DFT results

| Formula | Space group | Theory | Remark | Result |
|---|---|---|---|---|
| Sr2Pd3InGe4 | P-4m2 | r²SCAN | - | shear modulus 31.3 GPa; E 83.6 GPa; transverse contraction ratio 0.33; density 7.22 g/cm3; bulk modulus under hydrostatic loading 83.6 GPa; universal elastic anisotropy index 0.24 |
| Cu4Ge | I4/m | r²SCAN | - | bulk modulus 148 GPa |
| Zr6FeAl2H10 | P-62c | r²SCAN | - | largest local spin moment inside an integration sphere 1.58 μB; mean spin-splitting energy over the uppermost 1 eV of the occupied bands 0.013 eV; average spin splitting within 1 eV above the conduction band minimum 0.013 eV; largest transport spin polarization 0.0 %; energy of the lowest competing magnetic order relative to the lowest altermagnetic order 0.7 meV per magnetic atom |
| Ga2TiI8 | C2/m | r²SCAN+U+rVV10 | - | site-averaged Ti spin moment (incl. induced contributions) 2 μB |
| BaPtSi3 | I4mm | r²SCAN | - | hyperbolic spectral bandwidth Δ(ħω) 0.00 eV; average imaginary part of the interband relative permittivity (800–2500 nm) 34 |
| CsCeTa2O7 | P4/mmm | r²SCAN+U | - | magnetic moment 0.00 Bohr magnetons per atom |
| SrAu2Al5 | Immm | r²SCAN | - | Re εr at 633 nm wavelength 5.9; ε″(633 nm) 26 |
| LaNi3Cu | Imma | r²SCAN | - | La 5d contribution to N(EF) in states per eV per La atom 0.26; La 4f contribution to N(EF) in states per eV per La atom 0.041; Ni 3d contribution to N(EF) in states per eV per Ni atom 0.66; Cu 3d contribution to N(EF) in states per eV per Cu atom 0.14 |
| Mg3CuIn | C2/m | r²SCAN | - | zz component of the Cu electric-field-gradient tensor in its principal axis system 1.38 ×10²¹ V/m²; copper electric field gradient (EFG) asymmetry parameter 0.89; magnitude of e²qQ/h at the Cu site 7.32 MHz; highest nuclear quadrupole resonance frequency of copper 4.11 MHz; zz component of the In electric-field-gradient tensor in its principal axis system -2.70 ×10²¹ V/m²; indium electric field gradient (EFG) asymmetry parameter 0.57 |
| Rb2AgHgF6 | Fm-3m | r²SCAN | - | largest local spin moment inside an integration sphere 0.38 μB |
| K4U3TiO12 | I4/mmm | r²SCAN+U shifted to the HSE06 gap | - | n∞ 2.08; electronic dielectric constant 4.34; optical constant n at 589 nm 2.15; Δn(λ → ∞) 0.009; birefringence at a wavelength of 589 nm 0.011; Vd 21 |
| C10H11Cl5N2Re | P2_1/m | r²SCAN+rVV10 | - | mean atoms-in-molecules (AIM) basin volume for N 11.9 Å³; mean atoms-in-molecules (AIM) basin volume for H 5.7 Å³; mean atoms-in-molecules (AIM) basin volume for Re 13.1 Å³; mean atoms-in-molecules (AIM) basin volume for C 10.9 Å³; mean atoms-in-molecules (AIM) basin volume for Cl 30.3 Å³ |
| La2Au5Al5 | Pmmm | r²SCAN | - | C11 207 GPa; C12 71.1 GPa; C13 81.5 GPa; C22 175 GPa; C23 71.6 GPa; C33 169 GPa |
| CeNiSb2 | P21/m | r²SCAN | - | Bader partial charge averaged over Ce sites 1.49 e; Bader partial charge averaged over Ni sites -0.35 e; Bader partial charge averaged over Sb sites -0.57 e |
| Y2ScRhGa3Sn2 | Amm2 | r²SCAN | - | DOS at the Fermi level (SOC included) 0.38 per eV per atom |
| La4YSn3 | I4/mcm | r²SCAN | metallic, and in good metals electrons carry most of the heat | K/G 2.55; longitudinal sound velocity 3.44 km/s; transverse speed of sound 1.75 km/s; average speed of sound 1.96 km/s; Debye temperature (ΘD) 184 K; minimum lattice thermal conductivity κ_min 0.38 W/mK |